monoclinic (P21/c) Hf0.5Zr0.5O2 with La on 6.25% of the cation sites, Gd on 6.25% of the cation sites and compensating vacancies on 3.12% of the O sites, stress-free, one quasi-random Hf14Zr14La2Gd2O62 cell; r²SCAN (remark: not checked against measurements); ΔE relative to the polar Pca2_1 phase: -17.5 meV per formula unit
polar-oriented Al0.25Ga0.75N with Si3N4 overlayers, N atom (bonded to 3 Si at 1.65 to 1.71 Å; 4.6 Å from the defect's centre; 3.7 Å into the amorphous Si3N4 from the interface at the N face (000-1) of Al0.25Ga0.75N) at an N vacancy (charge -1; 0.8 Å into the Al0.25Ga0.75N from the interface at the N face (000-1) of Al0.25Ga0.75N) in a stack; HSE06 (remark: one small model of the interface); net charge on N from ground-state IAO population analysis: -1.16 e
bulk CdTe (F-43m) in which 1.56% of the tellurium sites are occupied by iodine (impurity density 2.3×10²⁰ cm⁻³), periodically repeated neutral impurity, at the pure host's r2SCAN+rVV10 lattice constants, SOC not included; r²SCAN (remark: not checked against measurements); number of free electrons per dopant atom: 1
wurtzite aluminium nitride (P63mc), V_Al-Sc_Al complex, charge -1, spin 1, about Cs symmetry, nucleus: N with 4 Al at 1.88 to 1.90 Å, 2.9 Å from the atom with the most spin, mean of 2 alike; PBEsol on HSE06 geometries; ¹⁴N isotropic hyperfine coupling constant: 1.30 MHz; ¹⁴N anisotropic hyperfine constant b (A∥ = a + 2b): 1.22 MHz; quadrupolar coupling constant CQ for nitrogen-14: -0.03 MHz; Voronoi spin population of the atom: 0.044 electrons
cubic CoSi (cobalt monosilicide) (P213), V_Co–S complex, relative to the vacancy-free host, S adjacent to 3 Co and 5 Si, H2S as S source and H2 as by-product, pure Co as reservoir for the removed Co; r2SCAN+rVV10 on rescaled r2SCAN geometries (remark: not checked against measurements); heat of solution without zero-point correction: 5.16 eV; impurity solution energy after r2SCAN zero-point correction: 5.08 eV
OH adsorbed on chlorinated α-Al2O3(0001), with 5.1 terminal Cl and 5.1 bridging OH per nm², adsorbed as the whole molecule, 0.73 per square nanometre; r2SCAN+rVV10 (remark: not checked against measurements); adsorption energy, defined as E(adsorbate/surface) − E(surface) − E(free adsorbate): -1.36 eV
CoSi2(111) (bare, Si-Co-Si termination), surface Co atom (bonded to 7 Si, and to Ti of the adsorbate; 0.7 Å below the adsorbate-free surface's top heavy atom) beside intact adsorbed Ti(OMe)4, 0.91 nm⁻² coverage; r2SCAN ΔSCF on r2SCAN+rVV10 geometries (remark: its lab check passed, but had no case like this); Co 2p3/2 core-level shift with respect to the substrate line: 0.31 eV; ΔBE_initial(Co 2p3/2) vs. substrate peak: 0.31 eV; Co 2p3/2 XPS shift due to final-state effects, measured from the substrate's own peak: 0.00 eV
H interstitial in amorphous In-Si-Zn-O (In:Si:Zn = 3:1:2), sample average; DD-PBE0 (remark: a learned potential made the glass; the activation energy is too high, to judge by measurements on In-Ga-Zn oxides); macroscopic migration barrier, highest saddle on the easiest long-range path minus deepest-site energy, q = +1: 1.24 eV
amorphous InGaZnO_x (In/Ga/Zn molar ratio 2/3/1), H atom (neighbours Zn at 1.69 Å (which has 3 O), Ga at 1.76 Å (4 O); nearest O at 2.56 and 2.65 Å) at an O vacancy holding one H (charge 0; as H on metal; the missing O was bonded to 1 In, 1 Ga and 1 Zn; nearest metals Ga at 1.9 Å, Zn at 2.0 Å, In at 2.1 Å, In at 3.2 Å and In at 3.2 Å); LAK on r2SCAN geometries (remark: a learned potential made the glass; it may ionize in a larger cell; this form is never the stable one in HSE06); s-channel spin population in the atom's projector augmented-wave sphere: 0.015 electrons
*CH3CH2OH → *CH3CH2O + *H on CH3*-precovered Ru(0001), 5.9 CH3* nm⁻², periodic surface cell of 1.02 square nanometres; RPBE//rev-vdW-DF2 (remark: not checked against measurements); ΔE of reaction with adsorbates at infinite separation: -0.54 eV
cubic yttrium(III) oxide (Ia-3), V_O-F_O complex, charge 0, spin 1/2, about C1 symmetry, nucleus: F with 4 Y at 2.33 to 2.58 Å, part of the defect, 2.58 Å from the atom with the most spin; DD-PBE0 on HSE06 geometries; isotropic ¹⁹F hyperfine coupling constant: 74.3 MHz; ¹⁹F axial hyperfine parameter (A∥ − a_iso)/2: 10.2 MHz; Voronoi spin population of the atom: 0.048 electrons
gallium on the silicon site near the interface of SiO2 on polar-face GaN, N-face (000-1) GaN/a-SiO2 interface 2, site 1.3 Å into the SiO2, bonded to 1 N + 3 O; TASK (remark: one site in one model; a metastable level in HSE06; involves a charge at which the stack's own anions bond to each other; the same calculation in HSE06 missed its lab check); thermodynamic charge-state transition energy (+1/0) from the valence band top of GaN: 1.04 eV